1. ScPb2BiO6 [P21/c, No. 14]: hybrid DFT (HSE06) atomic volume 13.9 Å³ per atom
2. BaSr4O5 [C2/m, No. 12]: rigid-ion Morse (force field) atomic volume 17.7 Å³ per atom